AlZnTa₄N₂ (P-6m2), with the lattice vectors of V₄ZnAlN₂ / DFT-PBEsol / density of states within about 0.2 eV of the Fermi level 0.474 states/eV per atom
TiAl3-type Pd3In (I4/mmm), +1.5% uniaxial strain along [110] / optB88-vdW / density of states within about 0.2 eV of the Fermi level 0.399 states/eV per atom / mean Fermi velocity 6.549 10⁵ m/s / energy relative to the unstrained cell 1.095 meV/atom / uniaxial stress, positive in tension 1.293 GPa
Zn₂AuHf (F-43m), with the lattice vectors of HfPdZn₂ / DFT-r2SCAN / density of states within about 0.2 eV of the Fermi level 0.296 states/eV per atom / mean Fermi velocity 7.702 10⁵ m/s / Drude plasma energy (mean over directions) 5.697 eV / resistivity times mean free path, ρλ (mean over directions) 12.83 10⁻¹⁶ Ω m²
AgInSn (P2/m) / BEEF-vdW / density of states within about 0.2 eV of the Fermi level 0.420 states/eV per atom
InIr₂Y₂ (Immm), under biaxial strain of +1.5% in the (100) plane / DFT-r2SCAN / density of states within about 0.2 eV of the Fermi level 0.646 states/eV per atom / energy relative to the unstrained cell 4.680 meV/atom / mean in-plane stress, positive in tension 2.173 GPa
LaPdSi (P-6m2), +2.4% uniaxial strain along [1-100] / r2SCAN-L / density of states within about 0.2 eV of the Fermi level 0.807 states/eV per atom / mean Fermi velocity 3.531 10⁵ m/s / energy relative to the unstrained cell 2.894 meV/atom / uniaxial stress, positive in tension 1.838 GPa
ZnAgAuHf (F-43m) / DFT-HSE06 / density of states within about 0.2 eV of the Fermi level 0.286 states/eV per atom / mean Fermi velocity 7.468 10⁵ m/s / shear modulus (Hill average) 29.37 GPa / Young's modulus (Hill average) 82.07 GPa / elastic constant C11 144.9 GPa / elastic constant C12 126.9 GPa
CuAu (P-6m2) / DFT (LDA) / density of states within about 0.2 eV of the Fermi level 0.316 states/eV per atom / mean Fermi velocity 10.78 10⁵ m/s
Co₂ZrAs₂ (I4/mmm), with the lattice vectors of ZrCo₂P₂ / BLYP / density of states within about 0.2 eV of the Fermi level 0.471 states/eV per atom / spin polarisation near the Fermi level -14.94 % / largest spin moment on one atom 0.543 μB
TiZrTe₄ (C2/m), -1.2% uniaxial strain parallel to [100] / rVV10 / density of states within about 0.2 eV of the Fermi level 0.414 states/eV per atom / energy relative to the unstrained cell 0.535 meV/atom / uniaxial stress, positive in tension -0.504 GPa
WAl5 (R32), +3.6% uniaxial strain along [1-100] / PBEsol+SOC / density of states within about 0.2 eV of the Fermi level 0.255 states/eV per atom
VZr₃O (Pm-3m) / DFT-r2SCAN / density of states within about 0.2 eV of the Fermi level 0.699 states/eV per atom
IrIn2 (I4/mcm) / N12 (remark: doubtful) / density of states within about 0.2 eV of the Fermi level 0.520 states/eV per atom
V₃NbC₄ (Pmm2) / r2SCAN+rVV10 / density of states within about 0.2 eV of the Fermi level 0.614 states/eV per atom
W5Mo (P4/mmm) / DFT-PBEsol / density of states within about 0.2 eV of the Fermi level 0.496 states/eV per atom / Drude plasma energy (mean over directions) 7.596 eV / Drude plasma energy (in the basal plane) 7.610 eV / Drude plasma energy (along c) 7.566 eV / resistivity times mean free path, ρλ (mean over directions) 7.948 10⁻¹⁶ Ω m² / resistivity times mean free path, ρλ (in the basal plane) 7.997 10⁻¹⁶ Ω m²
Ga₆PdCa (P4/mmm), with the lattice vectors of CaPdAl₆ / DFT (LDA) / density of states within about 0.2 eV of the Fermi level 0.297 states/eV per atom
SnLu₄C₂Sb (P-6m2) / r2SCAN+SOC / density of states within about 0.2 eV of the Fermi level 0.279 states/eV per atom
Cu₃AsS₄ (P-43m), -1% uniaxial strain parallel to [110] / DFT-PBEsol / density of states within about 0.2 eV of the Fermi level 0.306 states/eV per atom / energy relative to the unstrained cell 0.447 meV/atom / uniaxial stress, positive in tension -0.811 GPa
beta-tin (I4₁/amd), -3% uniaxial strain parallel to [110] / DFT-PBEsol / density of states within about 0.2 eV of the Fermi level 0.465 states/eV per atom / mean Fermi velocity 12.85 10⁵ m/s / Drude plasma energy (mean over directions) 9.118 eV / resistivity times mean free path, ρλ (mean over directions) 8.317 10⁻¹⁶ Ω m² / energy relative to the unstrained cell 4.896 meV/atom / uniaxial stress, positive in tension -2.121 GPa
AlCo₂Ta (P4/mmm) / DFT (LDA) / density of states within about 0.2 eV of the Fermi level 0.685 states/eV per atom / mean Fermi velocity 3.885 10⁵ m/s / shear modulus (Hill average) 101.9 GPa / Young's modulus (Hill average) 266.8 GPa / elastic constant C11 350.1 GPa / elastic constant C12 165.0 GPa
RhCuTe4 (P2/m), -1.6% uniaxial strain along [100] / r2SCAN+D3(BJ) / density of states within about 0.2 eV of the Fermi level 0.347 states/eV per atom
δ-tungsten carbide, applied [0001]–[11-20] shear of +6.75% / DFT-r2SCAN / density of states within about 0.2 eV of the Fermi level 0.144 states/eV per atom / energy relative to the unstrained cell 46.46 meV/atom / shear stress 20.89 GPa
tantalum monosulfide (P6₃/mmc) / DFT-r2SCAN / density of states within about 0.2 eV of the Fermi level 0.571 states/eV per atom / mean Fermi velocity 6.534 10⁵ m/s
Y₃CuN (Pm-3m) / DFT-r2SCAN / density of states within about 0.2 eV of the Fermi level 1.276 states/eV per atom / shear modulus (Hill average) 35.67 GPa / Young's modulus (Hill average) 94.20 GPa / elastic constant C11 130.3 GPa / elastic constant C12 66.11 GPa / elastic constant C44 38.26 GPa
Pt₃PdFe₄ (I4/mmm) / r2SCAN+rVV10 / density of states within about 0.2 eV of the Fermi level 0.584 states/eV per atom / spin polarisation near the Fermi level -57.73 % / largest spin moment on one atom 3.274 μB
Al2B (P63/mmc) / rVV10 (remark: doubtful) / density of states within about 0.2 eV of the Fermi level 0.402 states/eV per atom
RuAgLiH₆ (P-6m2), with the lattice vectors of LiInRuH₆ / DFT-r2SCAN / density of states within about 0.2 eV of the Fermi level 0.291 states/eV per atom
η-Sn₄Au (Ccce), under biaxial strain of +0.8% in the (010) plane / AM05 / density of states within about 0.2 eV of the Fermi level 0.443 states/eV per atom / energy relative to the unstrained cell 0.953 meV/atom / mean in-plane stress, positive in tension 0.618 GPa
Ge₃SSe₅ (P3m1) / r2SCAN+rVV10 / density of states within about 0.2 eV of the Fermi level 0.128 states/eV per atom / shear modulus (Hill average) 21.36 GPa / Young's modulus (Hill average) 53.88 GPa / elastic constant C11 131.0 GPa / elastic constant C12 44.54 GPa / elastic constant C13 12.48 GPa
Sc₄As₃S (Cmmm), under biaxial strain of +1% in the (001) plane / r2SCAN+SOC / density of states within about 0.2 eV of the Fermi level 0.236 states/eV per atom / energy relative to the unstrained cell 2.449 meV/atom / mean in-plane stress, positive in tension 1.926 GPa
Ga₃AuLa (I4mm), with the lattice vectors of LaNiGa₃ / AM05 / density of states within about 0.2 eV of the Fermi level 0.253 states/eV per atom
RuMoW₂ (Fm-3m), with the lattice vectors of Nb₂MoRu / DFT-r2SCAN / density of states within about 0.2 eV of the Fermi level 1.154 states/eV per atom / mean Fermi velocity 3.781 10⁵ m/s